We ran harmonic transition-state theory on RPBE//rev-vdW-DF2 on the reaction cyclo[CH(Si)CHCHCHCH]* → (Cp)* + Si* on Si-terminated Mo5Si3(110) and found that its log₁₀ of the forward rate constant kf (s⁻¹) at 200 °C is 4.4, its log₁₀ of the forward rate constant kf (s⁻¹) at 300 °C is 6.0, its log₁₀ of the forward rate constant kf (s⁻¹) at 400 °C is 7.1 and its 300 °C reverse rate constant per site at unit coverages, log10(k/s⁻¹) is 10.4. We ran harmonic transition-state theory on optB88-vdW//rev-vdW-DF2 on the elementary step SiH₂I₂* → SiHI₂* + H* on TaSi₂(10-12) (Si termination) with CH₃ pre-adsorbed at 7.9 per nm² (supercell area of 1.53 nm²) (remark: the same calculation in rev-vdW-DF2 missed its lab check on clean surfaces' barriers; the surface itself rearranges; an adsorbed state may be short-lived; it may split as it lands; the layer has a lower arrangement that the search missed; the saddle is mainly another motion than the bond's breaking) and found that its log₁₀ of the forward rate constant kf (s⁻¹) at 200 °C is 5.5, its log₁₀ of the forward rate constant kf (s⁻¹) at 300 °C is 6.8 and its log₁₀ of the forward rate constant kf (s⁻¹) at 400 °C is 7.6. When the dissociation of adsorbed CH₃CH₂I into adsorbed CH₂CH₂I and H on F-precovered Ir(111) (11.6 F atoms per nm²) (supercell area of 1.03 nm²) is calculated with harmonic transition-state theory on rev-vdW-DF2 (remark: this method missed its lab check on clean surfaces' barriers), the log₁₀ of the forward rate constant kf (s⁻¹) at 200 °C is 2.5, the log₁₀ of the forward rate constant kf (s⁻¹) at 300 °C is 4.1, the log₁₀ of the forward rate constant kf (s⁻¹) at 400 °C is 5.2 and the 300 °C reverse rate constant per site at unit coverages, log10(k/s⁻¹) is 4.5. When the reaction cyclo[CH(SiH)CHCHCHCH]* → cyclo[CH(Si)CHCHCHCH]* + H* on Si/Ti-terminated Ti5Si3(0001) is calculated with harmonic transition-state theory on r²SCAN+rVV10//rev-vdW-DF2 (remark: the same calculation in rev-vdW-DF2 missed its lab check on barriers; run without spin, with rev-vdW-DF2's change with spin added; the program warned about an electronic state; the barrier may be too low, as DFT didn't follow the whole path; the barrier may be far too high, as the path may not begin at the reactant's lowest pose), the log₁₀ of the forward rate constant kf (s⁻¹) at 200 °C is 6.7, the log₁₀ of the forward rate constant kf (s⁻¹) at 300 °C is 7.8, the log₁₀ of the forward rate constant kf (s⁻¹) at 400 °C is 8.7 and the 300 °C reverse rate constant per site at unit coverages, log10(k/s⁻¹) is -0.4. We ran harmonic transition-state theory on r²SCAN+rVV10//rev-vdW-DF2 on SiF₂* dissociation to SiF* + F* on the CoSi₂(110) surface exposing both Co and Si (remark: the same calculation in rev-vdW-DF2 missed its lab check on barriers) and found that its log₁₀ of the forward rate constant kf (s⁻¹) at 200 °C is 4.3, its log₁₀ of the forward rate constant kf (s⁻¹) at 300 °C is 5.7, its log₁₀ of the forward rate constant kf (s⁻¹) at 400 °C is 6.7, its 300 °C reverse rate constant per site at unit coverages, log10(k/s⁻¹) is 3.4 and its log10 of the probability of reaction per surface impingement from the gas at 300 °C is 0.0. When the reaction CH3I* → CH3* + I* on Mo/Si-terminated tetragonal MoSi2(110) is calculated with harmonic transition-state theory on optB88-vdW//rev-vdW-DF2 (remark: the same calculation in rev-vdW-DF2 missed its lab check on barriers), the log₁₀ of the forward rate constant kf (s⁻¹) at 200 °C is 6.3, the log₁₀ of the forward rate constant kf (s⁻¹) at 300 °C is 7.4, the log₁₀ of the forward rate constant kf (s⁻¹) at 400 °C is 8.2, the 300 °C reverse rate constant per site at unit coverages, log10(k/s⁻¹) is -0.7 and the log10 of the probability of reaction per surface impingement from the gas at 300 °C is -0.1. When the elementary step *AlH₂(N(CH₃)₃) → *AlH₂ + *N(CH₃)₃ on the Al termination of NiAl(100) is calculated with harmonic transition-state theory on RPBE//rev-vdW-DF2 (remark: only an estimate, as no saddle converged), the log₁₀ of the forward rate constant kf (s⁻¹) at 200 °C is 4.9, the log₁₀ of the forward rate constant kf (s⁻¹) at 300 °C is 6.4, the log₁₀ of the forward rate constant kf (s⁻¹) at 400 °C is 7.4 and the 300 °C reverse rate constant per site at unit coverages, log10(k/s⁻¹) is 7.0. We ran harmonic transition-state theory on RPBE//rev-vdW-DF2 on the reaction CH₃CH₂OH* → CH₃CH₂O* + H* on Ru(0001) precovered with 1.3 DMPD per nm² (1.59 nm² cell, dmpd: 2,4-dimethylpentadienyl) (remark: the reactant is unbound in this method, so this means little) and found that its log₁₀ of the forward rate constant kf (s⁻¹) at 200 °C is 7.4, its log₁₀ of the forward rate constant kf (s⁻¹) at 300 °C is 8.4 and its log₁₀ of the forward rate constant kf (s⁻¹) at 400 °C is 9.1. When HfI₂* dissociation to HfI* + I* on the HfN(100) surface exposing both Hf and N is calculated with harmonic transition-state theory on RPBE//rev-vdW-DF2 (remark: the saddle has no imaginary mode on a rigid slab), the log₁₀ of the forward rate constant kf (s⁻¹) at 200 °C is 4.3, the log₁₀ of the forward rate constant kf (s⁻¹) at 300 °C is 5.7, the log₁₀ of the forward rate constant kf (s⁻¹) at 400 °C is 6.7 and the 300 °C reverse rate constant per site at unit coverages, log10(k/s⁻¹) is 9.8. When the reaction Rh(MeCp)(chd)* → Rh(cyclo[C(CH2)CHCHCHCH])(chd)* + H* on Rh(111) precovered with 5.7 NH per nm² (1.57 nm² cell, chd: 1,3-cyclohexadiene) is calculated with harmonic transition-state theory on RPBE//rev-vdW-DF2 (remark: the barrier may be far too high, as the path may not begin at the reactant's lowest pose; may be too fast, as any rise to the separated fragments isn't counted; the reactant is unbound in this method, so this means little), the log₁₀ of the forward rate constant kf (s⁻¹) at 200 °C is -7.2, the log₁₀ of the forward rate constant kf (s⁻¹) at 300 °C is -3.7 and the log₁₀ of the forward rate constant kf (s⁻¹) at 400 °C is -1.2. When the step in which adsorbed Ru(CH₃)F₄ and adsorbed H react to give adsorbed RuF₄ and adsorbed CH₄ on Al/Ru-terminated RuAl(110) is calculated with harmonic transition-state theory on rev-vdW-DF2 (remark: this method missed its lab check on barriers; the barrier may be far too high, as the top wasn't joined to the reactant; no saddle, as the path falls straight to the products), the 200 °C forward rate constant per site at unit coverages, log10(k/s⁻¹) is -0.1, the 300 °C forward rate constant per site at unit coverages, log10(k/s⁻¹) is 2.3, the 400 °C forward rate constant per site at unit coverages, log10(k/s⁻¹) is 4.0 and the 300 °C reverse rate constant per site at unit coverages, log10(k/s⁻¹) is -1.2. We ran harmonic transition-state theory on RPBE//rev-vdW-DF2 on the reaction SiIN(C(CH3)(NCH(CH3)2))(CH(CH3)2)* → iPr-amd* + SiI* on Ni/Si-terminated NiSi(010) (axes b < a < c) (iPr-amd: N,N'-diisopropylacetamidinate) (remark: the surface itself rearranges; may include a sideways shift of the top layer, which this method favours; only an estimate, as no saddle converged) and found that its log₁₀ of the forward rate constant kf (s⁻¹) at 200 °C is 11.4, its log₁₀ of the forward rate constant kf (s⁻¹) at 300 °C is 11.7 and its log₁₀ of the forward rate constant kf (s⁻¹) at 400 °C is 12.0. We ran harmonic transition-state theory on r²SCAN+rVV10//rev-vdW-DF2 on the elementary step CHCHCHCHC* → CHCHC* + C₂H₂* over Si/Ti-terminated C54-TiSi₂(131) with lattice axes ordered a < b < c (remark: the same calculation in rev-vdW-DF2 missed its lab check on barriers; the barrier may be too low, as DFT didn't follow the whole path) and found that its log₁₀ of the forward rate constant kf (s⁻¹) at 200 °C is 1.6, its log₁₀ of the forward rate constant kf (s⁻¹) at 300 °C is 3.6, its log₁₀ of the forward rate constant kf (s⁻¹) at 400 °C is 5.0 and its 300 °C reverse rate constant per site at unit coverages, log10(k/s⁻¹) is 1.6. When Ti(CH₃)Cl₃* + AlH₂* -> Ti(CH₃)Cl₂* + AlH₂Cl* on Al-terminated Al₃Ti (110) is calculated with harmonic transition-state theory on RPBE//rev-vdW-DF2, the 200 °C forward rate constant per site at unit coverages, log10(k/s⁻¹) is 8.9, the 300 °C forward rate constant per site at unit coverages, log10(k/s⁻¹) is 9.5, the 400 °C forward rate constant per site at unit coverages, log10(k/s⁻¹) is 10.0 and the 300 °C reverse rate constant per site at unit coverages, log10(k/s⁻¹) is 8.2. We ran harmonic transition-state theory on optB88-vdW//rev-vdW-DF2 on the reaction SiCl3OH* → SiCl3* + OH* on Si-terminated Mo3Si(110) precovered with 11.8 O per nm² (1.35 nm² cell) (remark: the same calculation in rev-vdW-DF2 missed its lab check on clean surfaces' barriers; the surface itself rearranges; it may split as it lands; the layer has a lower arrangement that the search missed; only an estimate, as no saddle converged) and found that its log₁₀ of the forward rate constant kf (s⁻¹) at 200 °C is -7.5, its log₁₀ of the forward rate constant kf (s⁻¹) at 300 °C is -3.9 and its log₁₀ of the forward rate constant kf (s⁻¹) at 400 °C is -1.3. We ran harmonic transition-state theory on rev-vdW-DF2 on the reaction ZrCp2Cl2* + AlCl2* → ZrCp2Cl* + AlCl3* on Al-terminated D023-ZrAl3(110) (remark: this method missed its lab check on barriers; a lower minimum lies just before the saddle) and found that its 200 °C forward rate constant per site at unit coverages, log10(k/s⁻¹) is 13.0, its 300 °C forward rate constant per site at unit coverages, log10(k/s⁻¹) is 13.1 and its 400 °C forward rate constant per site at unit coverages, log10(k/s⁻¹) is 13.1.